Simulation summary

Q: What does PBEsol give for La2Au4Ga3Sb (P-4m2)?
A: The average DOS within approximately ±0.4 eV of the Fermi level is 0.491 states/eV per atom.

Q: What does optB88-vdW give for Cd substituting for Ta in Ta2N (P-31m) (1 in 18)?
A: The average DOS within approximately ±0.4 eV of the Fermi level is 0.351 states/eV per atom.

Task: estimate the LDA result for MoSi$_2$ (No. 62).
Answer: average DOS within approximately ±0.4 eV of the Fermi level 0.106 states/eV per atom

Task: estimate the r2SCAN+SOC result for a neutral Ag vacancy (next to 5 Ag, 1 Ru and 8 Sc) in Sc4RuAg3 (P4/mmm) (32-atom cell).
Answer: average DOS within approximately ±0.4 eV of the Fermi level 0.749 states/eV per atom

Task: estimate the HSE06+D3(BJ) result for a neutral S vacancy (next to 1 Nb and 2 Ta) in Ta2NbMoS8 (Pmm2) (24-atom cell).
Answer: average DOS within approximately ±0.4 eV of the Fermi level 0.286 states/eV per atom

Task: estimate the optPBE-vdW result for ZnSn2 (I4/mcm).
Answer: average DOS within approximately ±0.4 eV of the Fermi level 0.442 states/eV per atom

Q: What does v2-sregTM give for a neutral Sr vacancy (5-fold site) in Sr3Ca2Al5Sn (P-6m2) (33-atom cell)?
A: The average DOS within approximately ±0.4 eV of the Fermi level is 0.474 states/eV per atom.

Task: estimate the r2SCAN+SOC result for a Pb-for-Mo substitution (Pb$_{\mathrm{Mo}}$) (next to 3 Mo, 1 Ti and 12 V) in TiV$_8$Mo$_3$ (No. 156) (1 in 9).
Answer: average DOS within approximately ±0.4 eV of the Fermi level 0.843 states/eV per atom

Q: What does r²SCAN give for the neutral Pt self-interstitial (Pt$_{\mathrm{i}}$) in Zr$_4$IrPt (No. 124) (24-atom cell) (remark: doubtful: the average over energy may be far from the value at the Fermi level itself, and can even change the other way)?
A: The average DOS within approximately ±0.4 eV of the Fermi level is 0.959 states/eV per atom.

Q: What does HSE06 give for a W-for-Hf substitution (WHf) in HfZrNbN$_3$ (No. 187) (1 in 8)?
A: The average DOS within approximately ±0.4 eV of the Fermi level is 0.200 states/eV per atom.

Q: What does HSE06 give for neutral antisite Mn on the Co sublattice (MnCo) (site 4 of 5) in Mn$_2$FeCo$_5$B$_4$ (No. 8) (36-atom cell)?
A: The average DOS within approximately ±0.4 eV of the Fermi level is 0.203 states/eV per atom, the DOS spin polarization near E$_F$ is -14.94 %, the total magnetic moment per cell is 49.75 Bohr magnetons and the largest local magnetic moment (spin contribution) is 3.204 Bohr magnetons.

Q: What does r2SCAN+SOC give for La$_3$Rh$_2$C$_2$N$_3$ (No. 139)?
A: The average DOS within approximately ±0.4 eV of the Fermi level is 0.264 states/eV per atom.

Q: What does TM give for an Al-for-Ti substitution (AlTi) in ZrTiSe$_4$ (No. 10) (1 in 4)?
A: The average DOS within approximately ±0.4 eV of the Fermi level is 0.221 states/eV per atom.

Q: What does HSE06 give for a neutral Nb vacancy (VNb) in ZrNbSb (No. 62) (24-atom cell)?
A: The average DOS within approximately ±0.4 eV of the Fermi level is 0.390 states/eV per atom.

Q: What does vdW-DF-cx give for an Al-for-Zn substitution (AlZn) (12-fold site) in Hf$_3$Zn$_3$N (No. 227) (1 in 12)?
A: The average DOS within approximately ±0.4 eV of the Fermi level is 0.575 states/eV per atom.

Q: What does r²SCAN give for Cu substituting for Pt (next to 2 Pt, 4 Si, 4 Ti and 2 Zr) in ZrTiPt2Si2 (Pmc21) (1 in 8)?
A: The average DOS within approximately ±0.4 eV of the Fermi level is 0.398 states/eV per atom.